Computed values

1. reaction Mo(CH2CHCH2)Cp(CO)2* → Mo(CH2CHCH2)Cp(CO)* + CO* on Mo(321) precovered with 10.8 H per nm², surface cell area 1.67 nm²: harmonic transition-state theory on RPBE//rev-vdW-DF2 (remark: the saddle has no imaginary mode on a rigid slab; may be too fast, as any rise to the separated fragments isn't counted) log10 of the probability of reaction per impinging gas molecule at 300 °C, provided the layer does not block it -13.4